DFT results

Calculations on the reaction OH* + EtOH → OEt* + H2O (EtOH = ethanol) on amorphous Ta2O5 with 4.7 OH per nm² (1.27 nm² cell) with rev-vdW-DF2//r2SCAN+rVV10 (remark: not checked against measurements; one patch of a glass that a learned potential made; the slab has a lower form) yield a reaction energy with the products still adsorbed, referenced to the separated reactants of -0.83 eV, a reaction energy from the separated reactants to the separated products of -0.30 eV and a gaseous product desorption energy of 0.53 eV. With r2SCAN on r2SCAN+rVV10 geometries, we obtain for substitutionally doped 2H-MoS₂ (P63/mmc, Nb on Mo, site fraction 12.5%, N_Nb = 2.3×10²¹ cm⁻³) (layered bulk crystal, periodic neutral dopants, pristine r2SCAN+rVV10 cell, no SOC) (remark: not checked against measurements) a no. of itinerant holes per dopant atom of 1. Calculations on a C atom (bonded to H, 2 C and Co, and to Mo of the surface) of intact adsorbed CoCp2 on bare Mo(110) (coverage 0.89 per nm²) with RPBE ΔSCF on r2SCAN+rVV10 geometries (remark: its lab check passed, but had no case like this; partly dissociated, with a bond stretched by over 18%) yield a C 1s BE (vs. EF, one-point calibration to experiment) of 284.51 eV. Calculations on the loss of one H atom from adsorbed CH₃CH(CH₂)NC(CH₃)NCH(CH₃)CH₃ to the Co(0001) surface, leaving CH₃CH(CH)NC(CH₃)NCH(CH₃)CH₃* and H* with RPBE//rev-vdW-DF2 yield an activation energy from the adsorbed reactant of 0.65 eV. Calculations on the acid dissociation [ZrCl₃(OH)(H₂O)₂] ⇌ [ZrCl₃(OH)₂(H₂O)]⁻ + H⁺ in water with PBE0-D3(BJ)/SMD//B3LYP-D4 with no outer waters and a literature proton hydration energy (remark: the same calculation in ωB97M-V/SMD missed its lab check; the method's mean absolute error on like measurements is 4.1 log units) yield a −log₁₀ Ka (T = 25 °C) of 2.3. Calculations on the reaction NH2* + FC6H4NH2 → C6H5FN* + NH3 on a-Si₃N₄ with 4.3 NH₂/nm² and 4.3 NH/nm² (cell footprint 1.16 nm²) with rev-vdW-DF2//r2SCAN+rVV10 (remark: r2SCAN+rVV10 missed its lab check on barriers; its edge-sharing tetrahedra may be unusually reactive; one patch of a glass that a learned potential made; the adsorbed and transition states count from slightly different forms of the surface; the slab has a lower form) yield a transition-state energy relative to the adsorbed state of 1.71 eV. With RPBE, we obtain for the Hf adatom on the Si-terminated C49 HfSi₂(021) surface (surface reconstructed within the as-cleaved cell, lowest-energy structure found) (remark: not checked against measurements; uses lower magnetic states in which it wasn't relaxed) an E_f^eff at 300 °C (relative to stoichiometric bulk) of 2.20 eV. Calculations on a C atom (bonded to 3 H and In; C-In 2.18 Å) of intact adsorbed (3-dimethylaminopropyl)dimethylindium on bare non-crystalline InGaZnO₄ (surface coverage 0.86 nm⁻²) with HSE06 ΔSCF on r2SCAN+rVV10 geometries (remark: not checked against measurements; one small patch, and a learned potential made the glass; partly dissociated, with a bond stretched by over 18%; at best metastable, as a reacted form is lower) yield a core-level C 1s binding-energy shift (relative to C bonded to 3 H and In in gaseous InMe2(dmp)) of 1.64 eV. Calculations on the etch step *Cu + *I → CuI(g) (the Cu is an adatom, and takes I from the terrace) on (100) surface of copper carrying 1.0 I per nm² on the terrace (simulation cell with a 1.01 nm² cross-section parallel to the surface) with r2SCAN+rVV10 yield a Bader charge on the reacting I atom in the transition state of -0.36 e. Calculations on the nonpolar orthorhombic Pbcn polymorph of Hf₀.₅Zr₀.₅O₂ at cation fractions of 3.12% Sc and 3.12% Ta (0 GPa, Hf₁₅Zr₁₅ScTaO₆₄ quasirandom supercell, single configuration) with HSE06 on r2SCAN+rVV10 geometries (remark: not checked against measurements) yield a total energy relative to the ferroelectric orthorhombic phase (Pca21) of 10.8 meV per formula unit. With r2SCAN-D4//ωB97X-D3(BJ), we obtain for the reaction GeBr₂I₂(g) + e⁻ → GeBrI₂⁺(g) + Br(g) + 2e⁻ (remark: not checked against measurements) a 0 K thermochemical threshold energy of 10.71 eV. With optB88-vdW//rev-vdW-DF2, we obtain for CH₃CH₂CHC* → CH₃CHCHC* + H* on Al/Rh-terminated RhAl(110) (remark: the same calculation in rev-vdW-DF2 missed its lab check) an activation energy from the adsorbed reactant of 0.91 eV. With r2SCAN+rVV10 on rescaled rev-vdW-DF2 geometries, we obtain for P substituting for one Ir atom at a depth of 0.8 Å in Si-terminated IrSi(011) (b < a < c setting, P relaxes off-site) (remark: the same calculation in rev-vdW-DF2 missed its lab check on pure metals; metastable, as the impurity lies lower away from the site) a substitutional incorporation energy (P source: gaseous PH₃ minus 3/2 H₂, Ir sink: crystalline Ir) of 1.06 eV. Calculations on the reaction SiHI3* → SiHI2* + I* on Si-terminated C49-TiSi2(021) (axes a < c < b) with optB88-vdW//rev-vdW-DF2 (remark: not checked against measurements; the surface itself rearranges) yield a ΔE_rxn (species adsorbed separately) of -1.55 eV. Calculations on an O atom (bonded to 3 Ga; 3.55 Å from the defect) at an O vacancy (charge 0; the missing O was bonded to 3 Ga; nearest metals Ga at 1.6 Å, Ga at 1.6 Å, Ga at 1.9 Å, Ga at 3.4 Å and Ga at 3.5 Å) in amorphous Ga₂O₃ (a-Ga₂O₃) with r2SCAN (remark: such values missed their lab check; a learned potential made the glass) yield a ¹⁷O quadrupolar coupling constant C_Q of 5.42 MHz and an asymmetry ηQ of the quadrupole coupling tensor of 0.12. Calculations on the band of the bend of OH bonded to Si (the higher in wavenumber of 2 such; one mode per cell) at the reacting site after the step O-HfCl3* + N2H4 → O-HfCl2(NHNH2)* + HCl (earlier: HfCl4 binds at O-H and loses Cl as HCl) on OH-terminated α-cristobalite SiO₂(101) with 4.9 single Si-OH groups per nm² (cell covering 1.6 square nanometres) with r2SCAN+rVV10 (remark: the product may have lower forms) yield a relative contribution of the named vibration to the band of 78 %. Calculations on the conversion of adsorbed TaCl₅ and adsorbed AlH₃ into adsorbed AlH₃Cl and adsorbed TaCl₄ on Al-terminated Al₃Ta(110) with optB88-vdW//rev-vdW-DF2 (remark: the same calculation in rev-vdW-DF2 missed its lab check) yield an activation barrier with respect to the separately adsorbed reactants of 0.57 eV. Calculations on dissociative electron capture by gaseous GeFI to give GeI + F⁻ with PBE0-D3(BJ)//ωB97X-D3(BJ) (remark: not checked against measurements) yield a 0 K thermochemical threshold energy of 1.92 eV. Calculations on the gas-phase reaction Al(dmp)3 → Al(dmp)2 + dmp (dmp: 3-dimethylaminopropyl) with a collision-limit estimate on ωB97M(2)//PBE0-D3(BJ) (remark: not checked against measurements) yield a log₁₀ of the upper-bound high-pressure-limit rate coefficient in s⁻¹ at 200 °C of -15.9, a log₁₀ of the upper-bound high-pressure-limit rate coefficient in s⁻¹ at 300 °C of -9.3 and a log₁₀ of the upper-bound high-pressure-limit rate coefficient in s⁻¹ at 400 °C of -4.6. With rev-vdW-DF2//r2SCAN+rVV10, we obtain for the etch step (*Si)2Si(OH)2 + H2O(g) → (*Si)Si(OH)3 + *SiH (H2O breaking the Si-Si back bond; once the site has reacted with 1 H2O) on hydrogen-terminated silicon (111) with one Si-H bond per top-layer atom (computational cell spanning 1.15 nm² in the surface plane) (remark: r2SCAN+rVV10 missed its lab check on barriers) a ΔE‡ relative to the adsorbed reactants of 1.34 eV, an E(TS) − E(separated reactants) of 0.87 eV and a backward activation energy Ea,b of 1.48 eV. Calculations on monoclinic (P21/c) ZrO2 with Ce on 6.25% of the cation sites (stress-free, one quasi-random Zr30Ce2O64 cell) with HSE06 (remark: not checked against measurements) yield a smallest of the three pseudocubic lattice parameters of 5.178 Å, a middle pseudocubic lattice parameter of 5.211 Å and a length of the longest pseudocubic cell edge of 5.353 Å. Calculations on interstitial hydrogen near the interface between Si₃N₄ and Si(001) (0.3 Å into the Si from interface 2, bonded to 1 N at charge +1, bonded to 1 Si at charge -1, Fermi level at the VBM of Si, against H2 molecules) with r2SCAN (remark: one site in one model; not checked against measurements) yield a defect formation energy in charge state +1 of -0.06 eV and a defect formation energy in charge state -1 of 0.48 eV. Calculations on the aqueous equilibrium [Ga(H2O)6]³⁺ + C2H3N3 ⇌ [Ga(C2H3N3)(H2O)5]³⁺ + H2O (ligand, in any protonation state: 1,2,4-triazole) with ωB97M-V/SMD//B3LYP-D4 with 12 explicit outer waters plus a DLPNO-CCSD(T) correction found without them (remark: the same calculation in ωB97M-V/SMD missed its lab check; the method's mean absolute error on like measurements is 2.3 log units) yield a lg K for complex formation at 25 °C of 4.2. Calculations on the gas-phase ligand exchange SiBr4 + AlH3 → SiHBr3 + AlH2Br with transition-state theory with Eckart tunneling on CCSD(T)//ωB97X-D3(BJ) (remark: not checked against measurements; overstated, as the saddle lies below the reactants; its basis overbinds saddles with such heavy atoms, so the barrier is probably too low) yield a log10(k∞/cm³ molecule⁻¹ s⁻¹) at 100 °C of -14.8, a log10(k∞/cm³ molecule⁻¹ s⁻¹) at 200 °C of -14.5, a log10(k∞/cm³ molecule⁻¹ s⁻¹) at 300 °C of -14.3 and a log10(k∞/cm³ molecule⁻¹ s⁻¹) at 400 °C of -14.1.